First-principles data

At the DFT-r2SCAN level, Cu₂HfIn [Fm3̄m] (r2SCAN-relaxed structure) shows a product of bulk resistivity and electron mean free path, ρ₀λ, for constant mean free path of 12.6 ×10⁻¹⁶ Ω m². According to r²SCAN+SOC, Ca₂MgPt₂ [Immm] (remark: not checked against measurements) has a resistivity–mean free path product for transport along a, constant-λ approximation of 13.9 ×10⁻¹⁶ Ω m², a b-axis ρ₀λ figure of merit in the constant-mean-free-path approximation of 14.0 ×10⁻¹⁶ Ω m², a resistivity–mean free path product for transport along c, constant-λ approximation of 21.2 ×10⁻¹⁶ Ω m² and an orientation-averaged ρ₀λ figure of merit in the constant-mean-free-path approximation of 15.7 ×10⁻¹⁶ Ω m². According to DFT-PBEsol, LiAuSn [P63/mmc] (r2SCAN structure) has a resistivity–mean free path product for transport along a, constant-λ approximation of 15.8 ×10⁻¹⁶ Ω m², a resistivity–mean free path product for transport along c, constant-λ approximation of 10.2 ×10⁻¹⁶ Ω m² and a resistivity-mean free path product ρλ in the constant-λ approximation (from the orientationally averaged conductivity) of 13.4 ×10⁻¹⁶ Ω m². According to DFT-PBEsol, LaNiZn [P6̄2m] (r2SCAN-relaxed structure) has a resistivity–mean free path product for transport along a, constant-λ approximation of 19.0 ×10⁻¹⁶ Ω m², a resistivity–mean free path product for transport along c, constant-λ approximation of 10.4 ×10⁻¹⁶ Ω m² and a resistivity-mean free path product ρλ in the constant-λ approximation (from the orientationally averaged conductivity) of 14.9 ×10⁻¹⁶ Ω m².